Simulation summary

hcp Ru asymmetric 86° GB (8 -9 1 5)/(4 -3 -1 -15) with interstitial O, MLFF-screened site, rank 2 out of 143 counting from the most stable, areal solute concentration 0.97 atoms/nm² by r2SCAN => closest O-Ru approach 1.96 Å, Bader charge of the O solute -0.97 e, Voronoi cell volume of the O solute 10.8 Å3